{"formula": "non-crystalline InGaZnO4 carrying 6.9 OH per nm² of surface", "case": "surface O atom (bonded to Zn and Ga, and to O of the adsorbate; 0.6 Å below the adsorbate-free surface's top heavy atom) beside intact adsorbed O3, adsorbed at a surface density of 0.86 × 10¹⁴ per cm²", "xc": "PBEsol ΔSCF on r2SCAN+rVV10 geometries", "remark": "its lab check passed, but had no case like this; one small patch, and a learned potential made the glass; the surface is metastable, as it has a lower form; a bond of the surface opens; less sure, as electrons probably drifted into a level that the hole pulls down", "O 1s XPS peak position on a binding-energy scale zeroed at the adsorbate-free surface's vacuum level and calibrated with one measured line [eV]": 536.86, "oxygen 1s core-electron binding energy shift (ΔCEBE) from the same level in the substrate [eV]": 2.22}
{"formula": "Si4O5N2 layer on the (001) surface of silicon", "case": "O vacancy (charge 0; 1.3 Å into the amorphous Si4O5N2 from the interface; nearest its centre are Si at 1.4 Å, Si at 1.5 Å and N at 2.5 Å) in a stack", "xc": "PBEsol on HSE06 geometries", "remark": "atoms' shifts narrowly missed their lab check; one small model of the interface", "defect-induced Si 2p BE shift in the initial-state approximation (one atom, 1.4 Å from the defect center) [eV]": -0.21, "defect-induced Si 2p BE shift in the initial-state approximation (one atom, 1.5 Å from the defect center) [eV]": -0.28, "defect-induced N 1s BE shift in the initial-state approximation (one atom, 2.5 Å from the defect center) [eV]": 0.11, "defect-induced O 1s BE shift in the initial-state approximation (one atom, 2.6 Å from the defect center) [eV]": -0.08, "initial-state ΔBE(N 1s) due to the defect (avg. of 2 atoms, 2.7 Å from defect center) [eV]": 0.04, "defect-induced N 1s BE shift in the initial-state approximation (one atom, 2.8 Å from the defect center) [eV]": -0.09}
{"formula": "an isolated pair of neutral Al and Zr atoms", "case": "lowest electronic state found, spin-unrestricted", "xc": "scalar-relativistic r2SCAN", "N_α − N_β at R = 0.5 Å": 3, "N_α − N_β at R = 0.6 Å": 1, "N_α − N_β at R = 0.7 Å": 1, "N_α − N_β at R = 0.8 Å": 1, "N_α − N_β at R = 0.9 Å": 3, "N_α − N_β at R = 1 Å": 3}
{"formula": "cubic BAs", "sg": "F-43m", "case": "interstitial Na, charge +1, no free-carrier scattering, 1e20 defects/cm³", "xc": "r2SCAN + T-matrix and Boltzmann transport", "remark": "this method missed its lab check on dopants that give free carriers", "κ_lat at 300 K with defect-induced IFC changes alone (defect mass set to zero) [W/(m K)]": 187}
{"formula": "amorphous HfOF2", "case": "reaction Hf* + 4 F* + 2 HBr(g) → Hf vacancy + HfF2Br2(g) + 2 HF(g) at a top Hf atom (originally bonded to 6 F), in-plane supercell area: 1.39 nm2", "xc": "RPBE//r2SCAN+rVV10", "remark": "r2SCAN+rVV10 missed its lab check on which materials etch; one site of one small amorphous model", "energy of the overall reaction per atom removed [eV]": 1.21}
{"formula": "SnO2 (P42/mnm) with As on 4.17% of the Sn sites (1.1×10²¹ cm⁻³)", "case": "periodic array of neutral dopants, at the undoped r2SCAN lattice, no spin-orbit coupling", "xc": "r2SCAN", "remark": "the same calculation in HSE06 missed its lab check", "calculated doping-induced band gap change between the host-like band edges [eV]": -0.333}
{"formula": "wurtzite gallium(III) nitride", "sg": "#186", "case": "fluorine substitutional on nitrogen, spin state with total moment 1 μB for defect charge +1 and 0 μB for defect charge 0", "xc": "r2SCAN", "remark": "one charge is never the lowest (negative U); such energies were too low in their lab check", "vertical optical ionization energy, electron to the conduction band, initial charge state 0 [eV]": 1.63, "vertical photoluminescence energy for hole capture at charge 0 [eV]": 0.73}
{"formula": "single La adatom on the Si-terminated surface of the ThSi2-type LaSi2(101) slab", "case": "unreconstructed surface", "xc": "PBEsol", "remark": "the same calculation in r2SCAN missed its lab check on pure metals' adatoms; its lowest form is Si vacancy plus Si adatom plus La adatom; a lower path may exist; a lower form of the defect may exist; another, rearranged cut of this plane is lower; this ideal face wouldn't be stable in equilibrium", "energy barrier to migration parallel to [010] [eV]": 1.91, "E_f + E_m, diffusion ∥ [010], stoichiometric, 300 °C [eV]": 2.11, "migration barrier along [010] relative to the lowest metastable state on the path [eV]": 1.16, "saddle-point energy E_sp for jumps parallel to [010], measured from the unreconstructed defect [eV]": 0.92, "E_m (⊥ [010]) [eV]": 2.53, "diffusion activation energy Q = E_f + E_m across [010], stoichiometric crystal at 300 °C [eV]": 2.73}
{"formula": "amorphous GaZnO_x (Ga/Zn = 1/1)", "case": "O atom (neighbours Ga at 1.83 Å (which has 3 O), Ga at 1.86 Å (4 O), Zn at 1.94 Å (4 O); 5.49 Å from the defect) at an O vacancy holding one H (charge 0; as H on metal; the missing O was bonded to 3 Ga; nearest metals Ga at 1.8 Å, Ga at 1.9 Å, Ga at 2.3 Å, Zn at 3.1 Å and Zn at 3.2 Å)", "xc": "LAK on r2SCAN geometries", "remark": "a learned potential made the glass; this form is never the stable one in HSE06", "s-like net spin within the atom's PAW radius [electrons]": 0.005, "on-site p spin magnetisation within the PAW radius [electrons]": 0.091}
{"formula": "amorphous In-Ga-Zn oxide (In:Ga:Zn = 10:1:1)", "case": "O atom (neighbours Ga at 1.86 Å (which has 4 O), In at 2.15 Å (6 O), In at 2.20 Å (6 O), In at 2.32 Å (7 O)), defect-free, quenched sample 1", "xc": "r2SCAN ΔSCF", "remark": "not checked against measurements; a learned potential made the glass", "ΔBE(O 1s) relative to the O mean in the defect-free film [eV]": -0.10}
{"formula": "c-elemental silicon", "case": "defect pair of an interstitial nitrogen atom and carbon on a lattice site, charge -1, Cs symmetry, local vibrational mode: the 2nd highest of 5", "xc": "RPBE at r2SCAN's lattice", "harmonic frequency calculated in the 64-atom host supercell with one k-point [cm⁻¹]": 717}
{"formula": "alpha-aluminium oxide", "sg": "#167", "case": "ruthenium substitutional on aluminum, spin state with total moment 3 μB for defect charge +2 and 2 μB for defect charge +1", "xc": "HISS + one-dimensional multiphonon theory with HSE06 coupling", "remark": "depends on where the coupling is taken; such values missed their lab check badly, and real capture can be far faster", "direct NMP hole capture cross section, 300 K, charge state +1 [cm²]": 3e-20}
{"formula": "gas-phase reaction HCOOH → CO2 + H2", "xc": "r2SCAN-D4//PBE0-D3(BJ)", "remark": "not checked against measurements", "Δ_rH(298 K) [kJ/mol]": -19.4}
{"formula": "the aqueous cleavage of the Si-Si bond of SiH(SiH3)2-SiH3 (a cluster model of silicon) by OH⁻ with N(CH3)4⁺", "case": "3 further explicit waters, etchant at 1 mol/L, its parts already together, associative path", "xc": "B3LYP-D4/C-PCM", "remark": "this method missed its lab check", "G(top) − G(bottom) at 25 °C for the two points that set the ωB97M-V barrier [kJ/mol]": 77.6}
{"formula": "ZrAl", "sg": "#63", "case": "interstitial nitrogen atom", "xc": "r2SCAN + defect scattering theory", "remark": "not checked against measurements", "direction-averaged residual resistivity per atomic percent in the dilute limit [μΩ cm per at.%]": 15.0, "dilute-limit defect resistivity per at.% for current along a [μΩ cm per at.%]": 8.49, "specific residual resistivity along the b axis (dilute limit) [μΩ cm per at.%]": 20.2, "c-axis residual resistivity per atomic percent in the dilute limit [μΩ cm per at.%]": 16.4}
{"formula": "interstitial N at the coincidence interface of B20 CoSi(001) with Ta-terminated WC-type TaN(0001)", "case": "1 solute per 1.54 nm², 8:21 surface unit cell match, twist angle 0°, TaN strain -0.5% and -1.5%", "xc": "r2SCAN", "remark": "not checked against measurements; an idealized interface, with no sites tried inside the TaN; the host has moments that may be an artifact; the interface was relaxed in a higher electronic state; the conductor would break within itself first", "free surface segregation energy, bulk CoSi interstitial site → CoSi fracture surface (negative when surface-bound) [eV]": -3.18}